Compound  Case  Functional  Remark  Defect formation energy in charge state -1 [eV]
interstitial O near the interface of amorphous HfO2 on amorphous SiO2  4.0 Å into the amorphous SiO2 from interface 1, bonded to 2 O at charge +2, bonded to 3 Hf at charge -2, Fermi level at the VBM of amorphous HfO2, against O2 molecules  HISS  one site in one model; the defect moves or rebonds away from this site; its depth differs with its charge; not checked against measurements  4.05